crystal; symmetry; method; energy of formation [eV/atom]
MnS6Br2; C2/m, #12; r2SCAN+rVV10; -0.4
BiBaF6; R-3m, #166; r2SCAN; -2.9
FeCa2N2; Pnma, #62; r2SCAN; -0.8
RbTl2MnI6; P1; r2SCAN+U+rVV10; -0.8